First-principles data

* hydroxylated m-HfO$_{2}$(001) at a bridging OH coverage of 7.6 nm⁻², O atom (bonded to H and C; accepting an H bond from O, donating an H bond to O) of intact adsorbed hexafluoroacetylacetone (enol), coverage 0.95 per nm²: HSE06 ΔSCF on r2SCAN+rVV10 geometries (remark: its lab check passed, but had no case like this; at best metastable, as a reacted form is lower) BE(O 1s) relative to E$_{vac}$ of the surface prior to adsorption (single-line experimental calibration) 538.61 eV, binding energy offset of the oxygen 1s photoemission peak from the substrate's own peak 3.30 eV
* gallium zinc oxide (amorphous, 5 Ga per 1 Zn), O atom (bonded to 2 Ga and 1 Zn; 2.91 Å from the defect) at an O vacancy (charge +2; the missing O was bonded to 2 Ga and 1 Zn; nearest metals Zn at 2.2 Å, Ga at 2.4 Å, Ga at 2.9 Å, Zn at 3.3 Å and Ga at 3.3 Å): LAK on r2SCAN geometries (remark: such values missed their lab check; a learned potential made the glass; includes a lasting rearrangement of the glass) C_Q (e²qQ/h) of ¹⁷O 5.19 MHz
* wurtzite AlN, calcium-hydrogen pair (Ca$_\text{Al}$–H$_\text{i}$), charge 0, atom: Ca with 5 N at 2.19 to 2.94 Å, part of the defect: HSE06 ΔSCF on r2SCAN geometries (remark: such values missed their lab check, which had only other elements) Ca 2p core-level shift with respect to Ca_Al in the -1 charge state 1.13 eV
* InAlP$_{2}$:Cd (P-4m2, 12.5% of In sites, [Cd] = 1.4×10²¹ cm⁻³), ordered alloy, periodic array of neutral dopants, at the undoped r2SCAN lattice, no spin-orbit coupling: DFT (r2SCAN) (remark: the same calculation in HSE06 missed its lab check) calculated shift in bandgap energy from the undoped to the doped crystal (host-like band edges) -0.040 eV
* reaction HMe-amd* → Me-amd* + H* on Al/Cu-terminated θ-CuAl2(101), HMe-amd: N,N'-dimethylacetamidine, Me-amd: N,N'-dimethylacetamidinate: RPBE//rev-vdW-DF2 (remark: not checked against measurements) reaction energy for separately adsorbed reactants and products -0.33 eV
* diamond(100)-(2×1) surface whose dimer atoms each carry one H, etch step (*C)2(*CH)CH + Cl(g) → (*C)2(*CH)C• + HCl(g) (Cl• taking H), 1.01 nm² cell: rev-vdW-DF2//r2SCAN+rVV10 (remark: not checked against measurements; the gas has taken charge in one state, which semilocal DFT tends to put too low; without the halogen atom's spin-orbit coupling) adsorption energy of the unreacted molecule (negative = exothermic) -1.04 eV
* diamond cubic Si, boron-platinum pair (B$_\text{Si}$–Pt$_\text{Si}$), net spin 1 μB at charge 0 and 0 μB at charge -1: hybrid DFT (HSE06) (remark: such energies were too low in their lab check) vertical luminescence energy for conduction-band electron capture, initial defect charge 0 0.34 eV, Franck-Condon photoionization energy for electron release from charge -1 0.52 eV, vertical emission energy for radiative hole capture at charge state -1 0.62 eV, vertical photoionization energy for hole emission from charge state 0 0.80 eV
* HfF4(-111), ligand transfer F* + SiCl2(CH3)2 → Cl* + SiFCl(CH3)2, which hands Cl to a top Hf atom (originally bonded to 6 F), 1.78 nm² cell: r2SCAN+rVV10 (remark: this method missed its lab check on barriers) activation barrier relative to the adsorbed state 0.51 eV, relative energy of the transition state, with the separated reactants as zero -0.15 eV, E$_{TS}$ − E$_{products}$(ads) 0.44 eV
* gallium zinc oxide (amorphous, 1 Ga per 2 Zn), O atom (bonded to 1 Ga and 2 Zn; 3.90 Å from the defect) at interstitial H (charge -1; as a hydroxyl; nearest metals Ga at 2.3 Å, Zn at 2.4 Å, Ga at 2.6 Å, Ga at 2.7 Å and Zn at 2.8 Å): LAK on r2SCAN geometries (remark: such values missed their lab check; a learned potential made the glass; it may ionize in a larger cell; metals trap two of the electrons, and in HSE06 such forms are almost never as stable as charge +1; the sign means little, as η is near 1) C_Q (e²qQ/h) of ¹⁷O -4.47 MHz
* wurtzite BeO (P63mc), interstitial Ag: DFT (r2SCAN) (remark: this charge state isn't settled) d$_{min}$(Ag–Be), q = -3 2.05 Å, d$_{min}$(Ag–O), q = -4 2.05 Å
* amorphous InGaZnO_x (In/Ga/Zn molar ratio 3/1/1), O atom (neighbours Ga at 1.79 Å (which has 4 O), In at 2.06 Å (4 O), Zn at 2.08 Å (5 O); 3.28 Å from the defect) at an O vacancy holding one H (charge -1; as H on metal; the missing O was bonded to 3 In and 1 Ga; nearest metals Ga at 1.6 Å, In at 1.8 Å, In at 2.3 Å, In at 2.7 Å and In at 3.4 Å): HSE06 ΔSCF on r2SCAN geometries (remark: not checked against measurements; a learned potential made the glass; metals trap two of the electrons, and in HSE06 such forms are almost never as stable as charge +1; without the cell's charged background, about 0.2 eV higher per unit of positive charge) XPS chemical shift ΔE$_{b}$ of the O 1s level relative to its mean in the defect-free film -0.14 eV
* amorphous InGaZnO_x (In/Ga/Zn molar ratio 2/2/1), metal with a share of the trapped electrons at interstitial H (charge -1; with two electrons trapped on metals): r2SCAN ΔSCF (remark: not checked against measurements; a learned potential made the glass; without the cell's charged background, about 0.2 eV higher per unit of positive charge; some sites may ionize in a larger cell; some sites aren't minima in HSE06; some sites include a lasting rearrangement of the glass; most sites are probably less stable than at charge +1) average In 3d binding energy shift for 40 sites occupied by In, with respect to the In average in the defect-free film -0.39 eV, min. ΔBE(In 3d) (40 In sites, vs. mean In BE of the defect-free film) -0.88 eV, In 3d BE shift vs. the defect-free film's In mean (highest of 40 sites occupied by In) 0.04 eV
* zinc-blende GaAs (F-43m), Co on Ga's site, charge -1, spin 3/2, about Td symmetry, nucleus: As with 1 Co at 2.42 Å and 3 Ga at 2.43 Å, 2.42 Å from the atom with the most spin, mean of 4 alike: PBEsol on HSE06 geometries C$_{Q}$(⁷⁵As) -56.6 MHz, spin density integrated over the atom's Voronoi cell 0.087 electrons
* α-In$_{2}$Se$_{3}$-type monolayer of In$_{2}$SeTe$_{2}$ (Se-In-Te-In-Te from the bottom), relaxed from a polar start, fourfold metal below and sixfold above: DFT (LDA) (remark: not checked against measurements; rough, as the gap is nearly or fully closed; another form is lower than the polar one) VBM energy with the top-side vacuum level set to zero -5.411 eV, CBM energy referenced to the top-surface vacuum level -5.488 eV
* HfZrO$_{4}$ (Pc, #7), silicon-tantalum pair (Si$_\text{Hf}$–Ta$_\text{Hf}$), polar orthorhombic phase, Hf and Zr in alternate (001) planes, charge 0, spin 1/2, about C1 symmetry: hybrid DFT (HSE06) (remark: this charge is never the stable one) total spin population on the Hf atoms 0.01 electrons, total spin population on the O atoms 0.23 electrons, total spin population on the Si atoms 0.00 electrons, total spin population on the Ta atoms 0.68 electrons, total spin population on the Zr atoms 0.08 electrons
* 2-atom Mg cluster on clean beta-phase Si$_{3}$N$_{4}$(0001), unreacted with the surface: DFT (PBEsol) (remark: the same calculation in r2SCAN+rVV10 missed its lab check; the surface is metastable, as it has a lower form) total energy difference, heaped or upright configuration minus flat-lying configuration 3.01 eV
* amorphous In-Ga-Zn oxide (In:Ga:Zn = 2:3:1), Ga atom (bonded to 4 O; 3.43 Å from the defect) at an O vacancy with one H 2.0 Å away (charge -1; as H on metal; the missing O was bonded to 1 In and 2 Ga; the metals nearest to the vacant site are In at 1.5 Å, Ga at 2.0 Å, Ga at 2.6 Å, Zn at 3.3 Å and Ga at 3.4 Å): HSE06 on r2SCAN geometries (remark: such values missed their lab check; a learned potential made the glass; it may ionize in a larger cell; metals trap two of the electrons, and in HSE06 such forms are almost never as stable as charge +1) C_Q(⁷¹Ga) 10.1 MHz
* β-Ga$_{2}$O$_{3}$ (C2/m, #12), lithium-nitrogen pair (Li$_\text{Ga}$–N$_\text{O}$), charge +1, spin 1, on the Ga site with 4 O at a mean 1.84 Å and the O site with 3 Ga at a mean 1.91 Å, about C1 symmetry, nucleus: Ga with 4 O at 1.80 to 1.99 Å, 2.74 Å from the atom with the most spin: hybrid DFT (HSE06) nuclear quadrupole coupling constant (NQCC) of gallium-69 59.9 MHz, asymmetry parameter η 0.71, spin density integrated over the atom's Voronoi cell 0.026 electrons, local s-channel spin population (PAW-sphere projection) 0.007 electrons, PAW-sphere p spin population of the atom 0.019 electrons, N$_{d}$↑ − N$_{d}$↓ in the atom's PAW sphere 0.005 electrons
* cyclic adsorbate cyclo[CCHCHCHCCHCHCH] on a Rh(100) slab: rev-vdW-DF2 shortest C-Rh distance (adsorbate C, surface Rh) 2.02 Å, maximum C-C bond length within the adsorbate 1.48 Å
* NiCp(NO) adsorbed on Al-terminated Ni2Al3(10-11): r2SCAN+rVV10//rev-vdW-DF2 (remark: the same calculation in rev-vdW-DF2 missed its lab check; some starts fell apart, so it may be short-lived) adsorption energy, with more negative values meaning stronger binding -3.61 eV, ΔE$_{form}$, energy zero set by solid Ni and CH$_{4}$, NH$_{3}$, H$_{2}$O and H$_{2}$ gases 6.78 eV
* α-AlF3(01-12) at its sixfold site, reaction Al(NMe2)3* → Al vacancy + Al(NMe2)3(g) at a top Al atom (originally bonded to 6 F), 1.92 nm² cell: rev-vdW-DF2//r2SCAN+rVV10 (remark: not checked against measurements) E$_{des}$ of the etch product 4.45 eV
* MoSi$_{2}$ (I4/mmm, #139), hafnium on the silicon site (Hf$_\text{Si}$): PBEsol on r2SCAN geometries (remark: not checked against measurements; may not be converged with the cell's size) Hf impurity formation energy, referenced to bulk Hf and bulk Si 1.94 eV
* gas-phase protolysis Ru(CH2CHCH2)2(cod) + HCl → Ru(CH2CHCH2)(cod)Cl + CH3CHCH2, cod: 1,5-cyclooctadiene: ωB97X-D3(BJ) relative entropy ΔS of the singlet TS in step 2 of 2 at 298 K and 1 bar (separated reactants as zero) -125.4 J/(mol K), ZPE(TS) − ΣZPE(separated reactants) for step 2 of 2 on the singlet path 10.7 kJ mol⁻¹
* bare Co(0001) slab, C atom (in C11H10Co2O5; bonded to 2 C and 2 Co) of the adsorbed product of the step CCTBA → CO* + C11H10Co2O5* (CCTBA dissociates at its Co-C bond), coverage 1.19 per nm²: r2SCAN ΔSCF on r2SCAN+rVV10 geometries (remark: not checked against measurements; the product may have lower forms) core-level C 1s binding-energy shift (relative to C bonded to 2 C and 2 Co in gaseous CCTBA, after adding the adsorbate-free surface's work function) -1.67 eV, initial-state part of the C 1s shift (relative to C bonded to 2 C and 2 Co in gaseous CCTBA, after adding the adsorbate-free surface's work function) 0.42 eV, final-state (screening) part of the C 1s shift (relative to C bonded to 2 C and 2 Co in gaseous CCTBA, after adding the adsorbate-free surface's work function) -2.09 eV
* (C_O + H) near the a-SiO$_{2}$/a-InGaZnO$_{4}$ interface (model 2), 3.7 Å into the amorphous InGaZnO4 from interface 1: hybrid DFT (HSE06) (remark: one site in one model) integrated spin density in charge state +2 1 μB, largest Hirshfeld atomic magnetic moment, on C, in charge state +2 0.41 μB
* zinc blende GaSb, phosphorus on the antimony site (P$_\text{Sb}$), neutral: r2SCAN + T-matrix (remark: not checked against measurements) ν$_{res}$, lowest resonant scattering frequency of phonons, sharp or broad, from phase shifts 2.7 THz
* combined attack of HF and H$_{3}$O⁺ on a SiF$_{3}$-N(CH$_{3}$)SiH$_{3}$ cluster representing SiCN with Si–N bond rupture in aqueous medium, 3 further explicit waters, etchant at 1 mol/L, its parts already together, associative path: PBE0-D3(BJ)/SMD//B3LYP-D4 (remark: this method missed its lab check; the change with temperature is unreliable; rough, as its top isn't a saddle; ωB97M-V's Si-N barriers are far below those from measured etch rates) common logarithm of the transition-state theory (TST) rate per bond per second with 1 molar pre-associated etchant at 80 °C 3.0
* hydroxylated anatase TiO$_{2}$(001) at a terminal OH coverage of 4.7 nm⁻², C atom (bonded to 2 H, N and C) of intact adsorbed BuNH2, coverage 0.78 per nm²: PBEsol ΔSCF on r2SCAN+rVV10 geometries (remark: the real surface's full reconstruction is left out; at best metastable, as a reacted form is lower) BE(C 1s) relative to E$_{vac}$ of the surface prior to adsorption (single-line experimental calibration) 291.38 eV
* amorphous In-Zn oxide (In:Zn = 2:1), In atom (bonded to 6 O at 2.10 to 2.28 Å), defect-free, quenched sample 5: DFT (r2SCAN) (remark: such values missed their lab check, which had only other elements; a learned potential made the glass) C_Q(¹¹⁵In) 156 MHz, electric field gradient asymmetry parameter 0.85
* amorphous InGaZnO4, O atom (of those within 4 Å) whose 1s level changes most at an O vacancy holding one H (charge -1; with two electrons trapped on metals): r2SCAN ΔSCF (remark: not checked against measurements; a learned potential made the glass; without the cell's charged background, about 0.2 eV higher per unit of positive charge; most sites may ionize in a larger cell; some sites aren't minima in HSE06; some sites include a lasting rearrangement of the glass; most sites are probably less stable than at charge +1) average O 1s binding energy shift of the 7 O atoms coordinated by 2 In, 1 Ga and 1 Zn, with respect to the O average in the defect-free film 0.17 eV, O 1s core-level shift (CLS) from the mean O 1s binding energy of the defect-free film, averaged over the 4 sites with 2 In and 2 Zn nearest neighbours -0.49 eV, average O 1s binding energy shift of the 7 O atoms coordinated by 1 In, 1 Ga and 1 Zn, with respect to the O average in the defect-free film -0.37 eV, average O 1s binding energy shift of the 5 O atoms coordinated by 1 In, 1 Ga and 2 Zn, with respect to the O average in the defect-free film 0.06 eV, O 1s core-level shift (CLS) from the mean O 1s binding energy of the defect-free film, averaged over the 6 sites with 1 In and 3 Zn nearest neighbours -0.81 eV
* one iridium atom incorporated on the aluminum sublattice of CoAl at 2.1 Å below the Al/Co-terminated (110) face: r2SCAN+rVV10 on rescaled rev-vdW-DF2 geometries (remark: the same calculation in rev-vdW-DF2 missed its lab check on pure metals; the slab may have a lower magnetic state; magnetic, but relaxed without spin) substitutional energy of Ir at the Al site (μ_Ir and μ_Al from the pure solids) 2.29 eV, energy change on moving the impurity to this site from an equivalent site 4.1 Å below the surface -0.40 eV
* amorphous InGaZnO_x (In/Ga/Zn molar ratio 1/1/2), O atom (neighbours Ga at 1.87 Å (which has 4 O), Zn at 1.95 Å (4 O), In at 2.11 Å (3 O); 3.5 Å from the defect) at an O vacancy holding one H (charge 0; as H on metal; the missing O was bonded to 1 In, 1 Ga and 2 Zn; nearest metals In at 1.6 Å, Zn at 2.3 Å, Zn at 2.4 Å, Ga at 2.4 Å and Ga at 3.5 Å): HSE06 on r2SCAN geometries (remark: a learned potential made the glass; this form is never the stable one in HSE06) l = 0 component of the spin population in the atom's PAW augmentation sphere 0.008 electrons, atomic p spin population (PAW sphere) 0.068 electrons